crystal & symmetry & case & method & remark & result \\
\hline
wurtzite AlN & - & aluminum-site beryllium complexed with nitrogen-site carbon, minimum-energy configuration at every charge state & DFT-HSE06 & the pair may not be bound; not checked against measurements & relaxation volume in charge state -2 with the Fermi level at the valence band maximum 1.0 Å3; relaxation volume ΔV$_{rel}$ of the -2 charge state, Fermi energy at the conduction band edge -13.0 Å3; dE_f/dε_∥ ((001) biaxial strain, tension positive, charge state -2, E$_{F}$ = E$_{VBM}$) -256 meV/%; rate of change of the formation energy with uniaxial-stress tensile strain along [100], q = -2, Fermi energy at the valence band edge, lowest value over orientations -92 meV/%; formation energy change per unit tensile strain under [100] uniaxial stress, highest value over orientations, q = -2, E$_{F}$ at the valence band maximum -89 meV/% \\
zinc-blende AlAs & - & arsenic-site carbon complexed with arsenic-site tellurium, minimum-energy configuration at every charge state & DFT-HSE06 & not checked against measurements & relaxation volume in charge state 0 -19.0 Å3; minimum dE_f/dε over defect orientations for biaxial tensile strain in the (001) plane, charge state 0 85 meV/%; maximum dE_f/dε over defect orientations for biaxial tensile strain in the (001) plane, charge state 0 98 meV/%; dE_f/dε for uniaxial stress ∥ [110] (ε > 0 in tension, q = 0, min. over orientations) 34 meV/%; dE_f/dε for uniaxial stress ∥ [110] (ε > 0 in tension, q = 0, max. over orientations) 49 meV/% \\
hafnon (HfSiO$_{4}$) & - & interstitial iron atom, in the most stable geometry along its diffusion pathway & DD-r2SCAN & not checked against measurements & relaxation volume in charge state 0 8.3 Å3 \\
4H-SiC & - & silicon-site titanium complexed with a missing carbon atom, minimum-energy configuration at every charge state & DFT-r2SCAN & not checked against measurements & relaxation volume in charge state +2 with the Fermi level at the valence band maximum 1.8 Å3; relaxation volume ΔV$_{rel}$ of the +2 charge state, Fermi energy at the conduction band edge 2.5 Å3; dE_f/dε_∥ ((001) biaxial strain, tension positive, charge state +2, E$_{F}$ = E$_{VBM}$) -160 meV/%; rate of change of the formation energy with uniaxial-stress tensile strain along [100], q = +2, Fermi energy at the valence band edge, lowest value over orientations -81 meV/%; formation energy change per unit tensile strain under [100] uniaxial stress, highest value over orientations, q = +2, E$_{F}$ at the valence band maximum -31 meV/% \\
monoclinic HfO$_{2}$ & - & oxygen-site sulfur complexed with hafnium-site strontium, minimum-energy configuration at every charge state & DD-r2SCAN & not checked against measurements & relaxation volume in charge state -2 with the Fermi level at the valence band maximum 17.0 Å3; relaxation volume ΔV$_{rel}$ of the -2 charge state, Fermi energy at the conduction band edge 14.5 Å3; dE_f/dε_∥ ((001) biaxial strain, tension positive, charge state -2, E$_{F}$ = E$_{VBM}$) -585 meV/%; linear coefficient of E$_{f}$(ε) for uniaxial stress in the [100] direction, ε > 0 in tension, charge state -2, ε$_{F}$ at the VBM -165 meV/% \\
theta-Al2O3 & C2/m & Y on Al's site next to a vacancy of Al, in the lowest form on its migration path & DFT-HSE06 & a rival form or path lies close; not checked against measurements & relaxation volume in charge state -3 with the Fermi level at the valence band maximum 12.0 Å3; relaxation volume ΔV$_{rel}$ of the -3 charge state, Fermi energy at the conduction band edge -9.9 Å3 \\
zinc-blende InP & F-43m & Hf on In's site, in its lowest form at each charge & DFT-r2SCAN & - & relaxation volume in charge state +1 with the Fermi level at the valence band maximum 2.0 Å3; relaxation volume ΔV$_{rel}$ of the +1 charge state, Fermi energy at the conduction band edge 15.7 Å3; dE_f/dε_∥ ((001) biaxial strain, tension positive, charge state +1, E$_{F}$ = E$_{VBM}$) -8 meV/%; linear coefficient of E$_{f}$(ε) for uniaxial stress in the [110] direction, ε > 0 in tension, charge state +1, ε$_{F}$ at the VBM -4 meV/% \\
zinc-blende GaAs & F$\bar{4}$3m, no. 216 & gallium-site copper complexed with gallium-site silicon, minimum-energy configuration at every charge state & DD-r2SCAN & - & relaxation volume in charge state 0 -8.4 Å3; minimum dE_f/dε over defect orientations for biaxial tensile strain in the (001) plane, charge state 0 31 meV/%; maximum dE_f/dε over defect orientations for biaxial tensile strain in the (001) plane, charge state 0 72 meV/%; dE_f/dε for uniaxial stress ∥ [110] (ε > 0 in tension, q = 0, min. over orientations) 2 meV/%; dE_f/dε for uniaxial stress ∥ [110] (ε > 0 in tension, q = 0, max. over orientations) 69 meV/% \\
wurtzite GaN & - & gallium-site lithium complexed with nitrogen-site sulfur, minimum-energy configuration at every charge state & DFT-r2SCAN & not checked against measurements & relaxation volume in charge state 0 11.1 Å3; slope of the defect formation energy versus biaxial strain in the (001) plane (tensile positive) for charge state 0 -223 meV/%; dE_f/dε for uniaxial stress ∥ [100] (ε > 0 in tension, q = 0, min. over orientations) -101 meV/%; dE_f/dε for uniaxial stress ∥ [100] (ε > 0 in tension, q = 0, max. over orientations) -63 meV/% \\
m-ZrO$_{2}$ & - & zirconium-site niobium complexed with zirconium-site scandium, minimum-energy configuration at every charge state & DFT-r2SCAN & the pair may not be bound; not checked against measurements & relaxation volume in charge state -2 with the Fermi level at the valence band maximum 2.9 Å3; relaxation volume ΔV$_{rel}$ of the -2 charge state, Fermi energy at the conduction band edge 2.7 Å3 \\
monoclinic Ga$_{2}$O$_{3}$ & - & gallium-site iron complexed with an interstitial hydrogen atom, minimum-energy configuration at every charge state & DFT-r2SCAN & not checked against measurements & relaxation volume in charge state +1 with the Fermi level at the valence band maximum 4.4 Å3; relaxation volume ΔV$_{rel}$ of the +1 charge state, Fermi energy at the conduction band edge 11.6 Å3 \\
MoN & Pnma, no. 62 & interstitial chlorine ($\mathrm{Cl_{i}}$) diffusion, relaxed state Cl sitting on a N site, N expelled, highest migration saddle along [010], Cl surrounded by 4 Mo and 4 N, host Mo atoms moved off lattice positions & DFT-r2SCAN & rough, from a coarse k-mesh & relaxation volume 25.7 Å3 \\
cubic CdTe & - & cadmium-site tin, minimum-energy configuration at every charge state & DFT-HSE06 & not checked against measurements & relaxation volume in charge state +2 with the Fermi level at the valence band maximum 17.5 Å3; relaxation volume ΔV$_{rel}$ of the +2 charge state, Fermi energy at the conduction band edge 45.0 Å3; dE_f/dε_∥ ((001) biaxial strain, tension positive, charge state +2, E$_{F}$ = E$_{VBM}$) -30 meV/%; linear coefficient of E$_{f}$(ε) for uniaxial stress in the [110] direction, ε > 0 in tension, charge state +2, ε$_{F}$ at the VBM -15 meV/% \\
BN & F$\bar{4}$3m, no. 216 & boron-site magnesium complexed with boron-site silicon, minimum-energy configuration at every charge state & DD-r2SCAN & not checked against measurements & relaxation volume in charge state +1 with the Fermi level at the valence band maximum 16.4 Å3; relaxation volume ΔV$_{rel}$ of the +1 charge state, Fermi energy at the conduction band edge 17.0 Å3; lowest (most negative or least positive) strain derivative of the formation energy among defect orientations, (001) biaxial tension, charge state +1, Fermi level at the valence band maximum -672 meV/%; max. slope of formation energy vs. (001) biaxial tensile strain across orientational variants of the defect, q = +1, E$_{F}$ = VBM -630 meV/%; rate of change of the formation energy with uniaxial-stress tensile strain along [110], q = +1, Fermi energy at the valence band edge, lowest value over orientations -352 meV/%; formation energy change per unit tensile strain under [110] uniaxial stress, highest value over orientations, q = +1, E$_{F}$ at the valence band maximum -284 meV/% \\
cubic Y2O3 & Ia-3 & Al on Y's site next to a vacancy of O, in its lowest form at each charge & DFT-r2SCAN & not checked against measurements & relaxation volume in charge state +2 with the Fermi level at the valence band maximum -12.2 Å3; relaxation volume ΔV$_{rel}$ of the +2 charge state, Fermi energy at the conduction band edge -3.5 Å3; lowest (most negative or least positive) strain derivative of the formation energy among defect orientations, (001) biaxial tension, charge state +2, Fermi level at the valence band maximum 108 meV/%; max. slope of formation energy vs. (001) biaxial tensile strain across orientational variants of the defect, q = +2, E$_{F}$ = VBM 117 meV/%; rate of change of the formation energy with uniaxial-stress tensile strain along [110], q = +2, Fermi energy at the valence band edge, lowest value over orientations 3 meV/%; formation energy change per unit tensile strain under [110] uniaxial stress, highest value over orientations, q = +2, E$_{F}$ at the valence band maximum 91 meV/% \\
diamond-cubic Ge & Fd$\bar{3}$m, no. 227 & substitutional arsenic impurity complexed with a substitutional indium impurity, minimum-energy configuration at every charge state & DD-r2SCAN & - & relaxation volume in charge state 0 12.0 Å3; slope of the defect formation energy versus biaxial strain in the (001) plane (tensile positive) for charge state 0 -72 meV/%; dE_f/dε for uniaxial stress ∥ [110] (ε > 0 in tension, q = 0, min. over orientations) -37 meV/%; dE_f/dε for uniaxial stress ∥ [110] (ε > 0 in tension, q = 0, max. over orientations) -33 meV/% \\
diamond (C) & - & substitutional magnesium impurity complexed with a substitutional sulfur impurity, minimum-energy configuration at every charge state & DFT-HSE06 & - & relaxation volume in charge state +1 with the Fermi level at the valence band maximum 15.2 Å3; relaxation volume ΔV$_{rel}$ of the +1 charge state, Fermi energy at the conduction band edge 16.1 Å3; dE_f/dε_∥ ((001) biaxial strain, tension positive, charge state +1, E$_{F}$ = E$_{VBM}$) -787 meV/%; rate of change of the formation energy with uniaxial-stress tensile strain along [110], q = +1, Fermi energy at the valence band edge, lowest value over orientations -531 meV/%; formation energy change per unit tensile strain under [110] uniaxial stress, highest value over orientations, q = +1, E$_{F}$ at the valence band maximum -248 meV/% \\
CuAu-I ordered GaInAs$_{2}$ & P$\bar{4}$m2, no. 115 & arsenic-site sulfur complexed with a missing gallium atom, ordered alloy, lowest-energy configuration for each charge state & HSEsol & not checked against measurements & relaxation volume in charge state -2 with the Fermi level at the valence band maximum -17.7 Å3; relaxation volume ΔV$_{rel}$ of the -2 charge state, Fermi energy at the conduction band edge -48.3 Å3; dE_f/dε_∥ ((001) biaxial strain, tension positive, charge state -2, E$_{F}$ = E$_{VBM}$) 113 meV/%; lower limit over orientations of the formation energy vs. tensile strain slope, [100] uniaxial stress in the tetragonal setting, charge -2, Fermi energy at the valence band edge 41 meV/%; upper limit over orientations of the formation energy vs. tensile strain slope, [100] uniaxial stress in the tetragonal setting, charge -2, Fermi energy at the valence band edge 70 meV/% \\
zinc-blende GaP & - & gallium-site molybdenum, minimum-energy configuration at every charge state & DD-r2SCAN & not checked against measurements & relaxation volume in charge state -1 with the Fermi level at the valence band maximum 1.2 Å3; relaxation volume ΔV$_{rel}$ of the -1 charge state, Fermi energy at the conduction band edge 4.0 Å3; dE_f/dε_∥ ((001) biaxial strain, tension positive, charge state -1, E$_{F}$ = E$_{VBM}$) -8 meV/%; linear coefficient of E$_{f}$(ε) for uniaxial stress in the [110] direction, ε > 0 in tension, charge state -1, ε$_{F}$ at the VBM -4 meV/% \\
rutile SnO2 & P42/mnm & Ga on Sn's site next to Sb on Sn's site, in its lowest form at each charge & DD-r2SCAN & not checked against measurements & relaxation volume in charge state 0 -7.3 Å3; slope of the defect formation energy versus biaxial strain in the (001) plane (tensile positive) for charge state 0 97 meV/%; strain coefficient of the formation energy for uniaxial stress along [100], tension positive, charge state q = 0 19 meV/% \\
rhombohedral LaAlO3 & R-3c & Ca on La's site next to interstitial H, in its lowest form at each charge & DD-r2SCAN & rough, as the host's stress is far from linear; the pair may not be bound; not checked against measurements & relaxation volume in charge state -2 with the Fermi level at the valence band maximum 4.8 Å3; relaxation volume ΔV$_{rel}$ of the -2 charge state, Fermi energy at the conduction band edge 7.5 Å3; dE_f/dε_∥ ((001) biaxial strain, tension positive, charge state -2, E$_{F}$ = E$_{VBM}$) -25 meV/%; rate of change of the formation energy with uniaxial-stress tensile strain along [100], q = -2, Fermi energy at the valence band edge, lowest value over orientations -124 meV/%; formation energy change per unit tensile strain under [100] uniaxial stress, highest value over orientations, q = -2, E$_{F}$ at the valence band maximum 56 meV/% \\
diamond cubic Si & Fd$\bar{3}$m, no. 227 & substitutional carbon impurity complexed with a substitutional tellurium impurity, minimum-energy configuration at every charge state & DFT-r2SCAN & - & relaxation volume in charge state 0 -7.0 Å3; slope of the defect formation energy versus biaxial strain in the (001) plane (tensile positive) for charge state 0 54 meV/%; dE_f/dε for uniaxial stress ∥ [110] (ε > 0 in tension, q = 0, min. over orientations) -43 meV/%; dE_f/dε for uniaxial stress ∥ [110] (ε > 0 in tension, q = 0, max. over orientations) 94 meV/% \\
rock-salt MgO & - & magnesium-site gallium complexed with oxygen-site nitrogen, minimum-energy configuration at every charge state & DFT-HSE06 & the pair may not be bound; not checked against measurements & relaxation volume in charge state +2 with the Fermi level at the valence band maximum 5.5 Å3; relaxation volume ΔV$_{rel}$ of the +2 charge state, Fermi energy at the conduction band edge 26.2 Å3 \\
cubic BAs & - & arsenic-site silicon complexed with a missing boron atom, minimum-energy configuration at every charge state & DFT-HSE06 & not checked against measurements & relaxation volume in charge state -2 with the Fermi level at the valence band maximum -4.5 Å3; relaxation volume ΔV$_{rel}$ of the -2 charge state, Fermi energy at the conduction band edge -2.4 Å3; dE_f/dε_∥ ((001) biaxial strain, tension positive, charge state -2, E$_{F}$ = E$_{VBM}$) 63 meV/%; rate of change of the formation energy with uniaxial-stress tensile strain along [110], q = -2, Fermi energy at the valence band edge, lowest value over orientations -35 meV/%; formation energy change per unit tensile strain under [110] uniaxial stress, highest value over orientations, q = -2, E$_{F}$ at the valence band maximum 97 meV/% \\
wurtzite BeO & - & oxygen-site fluorine complexed with a missing oxygen atom, minimum-energy configuration at every charge state & DFT-HSE06 & not checked against measurements & relaxation volume in charge state 0 1.7 Å3; slope of the defect formation energy versus biaxial strain in the (001) plane (tensile positive) for charge state 0 -66 meV/%; dE_f/dε for uniaxial stress ∥ [100] (ε > 0 in tension, q = 0, min. over orientations) -69 meV/%; dE_f/dε for uniaxial stress ∥ [100] (ε > 0 in tension, q = 0, max. over orientations) 39 meV/% \\
alpha-quartz SiO$_{2}$ & P3$_{2}$21, no. 154 & silicon-site gold, minimum-energy configuration at every charge state & DD-r2SCAN & depends on the cell's size; not checked against measurements & relaxation volume in charge state -1 with the Fermi level at the valence band maximum 44.7 Å3; relaxation volume ΔV$_{rel}$ of the -1 charge state, Fermi energy at the conduction band edge 24.0 Å3; dE_f/dε_∥ ((001) biaxial strain, tension positive, charge state -1, E$_{F}$ = E$_{VBM}$) -135 meV/%; rate of change of the formation energy with uniaxial-stress tensile strain along [100], q = -1, Fermi energy at the valence band edge, lowest value over orientations -89 meV/%; formation energy change per unit tensile strain under [100] uniaxial stress, highest value over orientations, q = -1, E$_{F}$ at the valence band maximum 3 meV/% \\
W & Pm$\bar{3}$n, no. 223 & interstitial phosphorus atom, energetically preferred site, P with 5 neighboring W & DFT-r2SCAN & rough, from a coarse k-mesh & relaxation volume 16.6 Å3 \\
Al$_{3}$Cu$_{2}$ & P$\bar{3}$m1, no. 164 & interstitial nitrogen atom complexed with a missing aluminum atom, vacancy on the 2d Al site, in a hole beside the vacant site & DFT-r2SCAN & only metastable, as the same atoms are lower as a pair & relaxation volume in a 180-site supercell 5.4 Å3; distance from the point-defect atom to the closest aluminum atom 1.81 Å; N–vacancy-centre distance 2.36 Å; Bader charge of the N defect atom -2.27 e \\
cubic TaC & - & tantalum-site nickel complexed with a missing tantalum atom, in the most stable geometry along its diffusion pathway & DFT-r2SCAN & a rival form or path lies close; not checked against measurements & relaxation volume -2.7 Å3 \\
zinc-blende ZnS & - & zinc-site silver complexed with zinc-site aluminum, minimum-energy configuration at every charge state & DD-r2SCAN & not checked against measurements & relaxation volume in charge state +1 with the Fermi level at the valence band maximum 8.7 Å3; relaxation volume ΔV$_{rel}$ of the +1 charge state, Fermi energy at the conduction band edge 18.6 Å3; lowest (most negative or least positive) strain derivative of the formation energy among defect orientations, (001) biaxial tension, charge state +1, Fermi level at the valence band maximum -82 meV/%; max. slope of formation energy vs. (001) biaxial tensile strain across orientational variants of the defect, q = +1, E$_{F}$ = VBM -11 meV/%; rate of change of the formation energy with uniaxial-stress tensile strain along [110], q = +1, Fermi energy at the valence band edge, lowest value over orientations -49 meV/%; formation energy change per unit tensile strain under [110] uniaxial stress, highest value over orientations, q = +1, E$_{F}$ at the valence band maximum 7 meV/% \\
Ni & Fm-3m & Br trapped at a vacancy, ferromagnetic, Br next to 12 Ni & RPBE & rough, from a coarse k-mesh & relaxation volume 8.3 Å3 \\
Ru2Al3 & I4/mmm & C at a vacancy of Al near Al on Ru's site & DFT-r2SCAN & - & relaxation volume in a 245-site supercell 1.2 Å3; distance from the point-defect atom to the closest ruthenium atom 2.05 Å; Bader charge of the C defect atom -1.09 e \\